DFT results

1. Ga-doped Si3Ge (P-4m2, 0.521% of Si sites substituted, 1.9×10²⁰ cm⁻³), ordered alloy host, neutral dopants in a periodic supercell, site with 2 Si and 2 Ge neighbors, lattice fixed at undoped r2SCAN values, C_2v site, without spin-orbit coupling: LAK on r2SCAN geometries (remark: not checked against measurements; another form is close in energy, and other methods may prefer it) shift caused by doping in the lowest of the levels split from the top of the valence band -0.228 eV, spectral weight carried by the lowest component of the split valence band maximum 9 %, change in energy with doping of the next-to-lowest level arising from valence band edge splitting 0.054 eV, spectral weight of the second-lowest sublevel of the split valence band edge 90 %
2. Zn2SnO4 (P4122) with 12.5% Sb substitution for Sn (1.5×10²¹ cm⁻³), periodically doped with neutral impurities, r2SCAN cell parameters from before doping, excluding SOC: TASK on r2SCAN geometries (remark: not checked against measurements) shift caused by doping in the lowest of the levels split from the top of the valence band -0.171 eV, spectral weight carried by the lowest component of the split valence band maximum 18 %, change in energy with doping of the next-to-lowest level arising from valence band edge splitting -0.027 eV, spectral weight of the second-lowest sublevel of the split valence band edge 79 %
3. S-doped In2O3 (Ia-3, 4.17% of O sites substituted, 1.9×10²¹ cm⁻³), periodically doped with neutral impurities, r2SCAN cell parameters from before doping, excluding SOC: TASK on r2SCAN geometries (remark: not checked against measurements) shift caused by doping in the lowest of the levels split from the top of the valence band -0.152 eV, spectral weight carried by the lowest component of the split valence band maximum 14 %, change in energy with doping of the next-to-lowest level arising from valence band edge splitting -0.007 eV, spectral weight of the second-lowest sublevel of the split valence band edge 69 %, doping shift of the third-lowest level of the split valence-band edge 0.441 eV, spectral weight of the third-lowest level into which the valence band edge splits 10 %
4. ZnO (P63mc) with V on 6.25% of the Zn sites (2.6×10²¹ cm⁻³), periodic array of neutral dopants, at the undoped r2SCAN lattice, no spin-orbit coupling: LAK on r2SCAN geometries (remark: not checked against measurements) change in energy with doping of the lowest level split from the top of the valence band, for majority spin -0.619 eV, spectral weight (SW) of the lowest-energy majority-spin level arising from VBM splitting 8 %, energy shift on doping of the second-lowest component of the split valence band maximum in the majority-spin channel -0.032 eV, spectral weight of the second-lowest-energy component of the split valence band maximum in the majority-spin channel 72 %, doping-induced shift of the third-lowest level of the split top of the valence band, majority-spin 3.812 eV, spectral weight of the third-lowest level into which the valence band edge splits, majority spin 9 %
5. Ru-doped 2H-MoTe2 (P63/mmc) with 4.17% of Mo sites substituted (5.4×10²⁰ cm⁻³), bulk, supercell with neutral dopants, fixed undoped r2SCAN+rVV10 lattice, Wyckoff site symmetry mm2, spin-orbit coupling omitted: LAK on r2SCAN+rVV10 geometries (remark: not checked against measurements; another form is close in energy, and other methods may prefer it) shift caused by doping in the lowest of the levels split from the top of the valence band -0.061 eV, spectral weight carried by the lowest component of the split valence band maximum 82 %, change in energy with doping of the next-to-lowest level arising from valence band edge splitting 0.220 eV, spectral weight of the second-lowest sublevel of the split valence band edge 9 %
6. 3C-SiC (space group F-43m) doped with 3.0×10²¹ cm⁻³ Cd occupying 6.25% of the Si sites, periodically doped with neutral impurities, r2SCAN cell parameters from before doping, excluding SOC: r²SCAN (remark: not checked against measurements; its carriers are neither clearly free nor bound; the valence band edge is ill-defined) change in energy with doping of the lowest level split from the top of the valence band, for majority spin -0.605 eV, spectral weight (SW) of the lowest-energy majority-spin level arising from VBM splitting 36 %, energy shift on doping of the second-lowest component of the split valence band maximum in the majority-spin channel 0.276 eV, spectral weight of the second-lowest-energy component of the split valence band maximum in the majority-spin channel 53 %
7. SiC (polytype 4H, P63mc) with 7.6×10²⁰ cm⁻³ of O impurities at 1.56% occupancy of the Si sublattice, neutral dopants in a periodic supercell, hexagonal site with 4 C neighbours, lattice fixed at the undoped host's r2SCAN values, site symmetry m, without spin-orbit coupling: r²SCAN (remark: not checked against measurements; another form is close in energy, and other methods may prefer it) ΔE on doping, lowest split VBM level (minority spin) -0.343 eV, spectral weight of the lowest sublevel of the split VB edge for minority spin 9 %, ΔE_VBM (doped − undoped, 2nd-lowest sublevel, minority spin) 0.011 eV, VBM spectral weight in the second lowest of its split levels (minority spin) 43 %, doping-induced energy shift of the third-lowest VBM-derived level, minority spin 0.123 eV, relative spectral weight of the third-lowest level of the split VB edge, minority spin 38 %
8. heavily Te-doped AlN (P6₃mc) at a doping level of 6.7×10²⁰ cm⁻³ (1.39% of N replaced), neutral-dopant supercell, cell held at the pristine r2SCAN lattice, mirror-only site symmetry, spin-orbit coupling omitted: TASK on r2SCAN geometries (remark: not checked against measurements) ΔE on doping, lowest split VBM level (minority spin) -0.108 eV, spectral weight of the lowest sublevel of the split VB edge for minority spin 78 %, ΔE_VBM (doped − undoped, 2nd-lowest sublevel, minority spin) 0.559 eV, VBM spectral weight in the second lowest of its split levels (minority spin) 17 %
9. R3m InGaZnO4 with I substituted for 1.56% of the O atoms (7.7×10²⁰ cm⁻³), Ga and Zn each in their own layers, supercell of neutral dopants, dopant site with 1 Ga and 3 Zn nearest neighbors, lattice constants from undoped r2SCAN, SOC not included: LAK on r2SCAN geometries (remark: not checked against measurements) shift caused by doping in the lowest of the levels split from the top of the valence band -0.212 eV, spectral weight carried by the lowest component of the split valence band maximum 21 %, change in energy with doping of the next-to-lowest level arising from valence band edge splitting -0.011 eV, spectral weight of the second-lowest sublevel of the split valence band edge 63 %
10. Ta-substituted cubic SrTiO3 (Pm-3m) ([Ta] = 2.1×10²¹ cm⁻³, 12.5% of Ti sites), periodically doped with neutral impurities, r2SCAN cell parameters from before doping, excluding SOC: TASK on r2SCAN geometries (remark: not checked against measurements; forms that distort the whole host were lower) change in energy with doping of the lowest level split from the top of the valence band, for majority spin -0.330 eV, spectral weight (SW) of the lowest-energy majority-spin level arising from VBM splitting 31 %, energy shift on doping of the second-lowest component of the split valence band maximum in the majority-spin channel -0.110 eV, spectral weight of the second-lowest-energy component of the split valence band maximum in the majority-spin channel 68 %
11. In2O3 (Ia-3) with I on 1.04% of the O sites (4.8×10²⁰ cm⁻³), periodic array of neutral dopants, at the undoped r2SCAN lattice, no spin-orbit coupling: r²SCAN (remark: not checked against measurements) shift caused by doping in the lowest of the levels split from the top of the valence band -0.029 eV, spectral weight carried by the lowest component of the split valence band maximum 88 %, change in energy with doping of the next-to-lowest level arising from valence band edge splitting 0.064 eV, spectral weight of the second-lowest sublevel of the split valence band edge 8 %
12. diamond (Fd-3m) with Te on 1.56% of the C sites (2.8×10²¹ cm⁻³), periodic array of neutral dopants, at the undoped r2SCAN lattice, site symmetry 3m, no spin-orbit coupling: TASK on r2SCAN geometries (remark: not checked against measurements; another form is close in energy, and other methods may prefer it) shift caused by doping in the lowest of the levels split from the top of the valence band 0.073 eV, spectral weight carried by the lowest component of the split valence band maximum 60 %, change in energy with doping of the next-to-lowest level arising from valence band edge splitting 0.126 eV, spectral weight of the second-lowest sublevel of the split valence band edge 30 %
13. AlAs (F-43m) with Ge replacing 3.12% of the As atoms (6.8×10²⁰ cm⁻³), periodically doped with neutral impurities, r2SCAN cell parameters from before doping, excluding SOC: LAK on r2SCAN geometries (remark: not checked against measurements) ΔE on doping, lowest split VBM level (minority spin) -0.368 eV, spectral weight of the lowest sublevel of the split VB edge for minority spin 21 %, ΔE_VBM (doped − undoped, 2nd-lowest sublevel, minority spin) 0.206 eV, VBM spectral weight in the second lowest of its split levels (minority spin) 78 %
14. Ce-doped In2O3 (Ia-3, 6.25% of In sites substituted, 1.9×10²¹ cm⁻³), charge-neutral periodic doping, site bonded to 6 oxygen atoms, cell fixed to the undoped r2SCAN lattice, dopant site symmetry 2, no spin-orbit interaction: LAK on r2SCAN geometries (remark: not checked against measurements; another form is close in energy, and other methods may prefer it; dopant states pin the Fermi level, so the carrier count is an estimate) ΔE on doping, lowest split VBM level (minority spin) -0.165 eV, spectral weight of the lowest sublevel of the split VB edge for minority spin 18 %, ΔE_VBM (doped − undoped, 2nd-lowest sublevel, minority spin) -0.048 eV, VBM spectral weight in the second lowest of its split levels (minority spin) 74 %
15. heavily As-doped GaN (P6₃mc) at a doping level of 6.1×10²⁰ cm⁻³ (1.39% of N replaced), periodically doped with neutral impurities, r2SCAN cell parameters from before doping, excluding SOC: LAK on r2SCAN geometries (remark: not checked against measurements) shift caused by doping in the lowest of the levels split from the top of the valence band -0.115 eV, spectral weight carried by the lowest component of the split valence band maximum 53 %, change in energy with doping of the next-to-lowest level arising from valence band edge splitting 0.279 eV, spectral weight of the second-lowest sublevel of the split valence band edge 40 %